First-principles data

Task: estimate the DFT-r2SCAN result for Au$_{3}$In$_{2}$GaO$_{6}$ (#12).
Answer: mass per unit volume 9.918 g/cm³, mean NN distance 2.049 Å, lattice parameter a 5.557 Å, unit cell dimension b 9.635 Å, cell length c 6.444 Å and conventional unit cell angle β 106.8 degrees

Task: estimate the DFT-r2SCAN result for TiTa$_{2}$Nb$_{3}$ (#123) (+1.5% strain applied along the [110] axis) (remark: without LO-TO splitting).
Answer: highest phonon wavenumber at q = 0 (without LO–TO splitting) 211 cm^-1

Task: estimate the DFT-r2SCAN result for SrNiSi (P4/nmm).
Answer: volume per atom 24 Å³/atom

Task: estimate the DFT-r2SCAN result for TaRu2Cu (Fm-3m).
Answer: mass per unit volume 13.10 g/cm³, mean NN distance 2.640 Å, lattice parameter a 6.096 Å and mean distance between the copper site and the 8 closest atoms 2.640 Å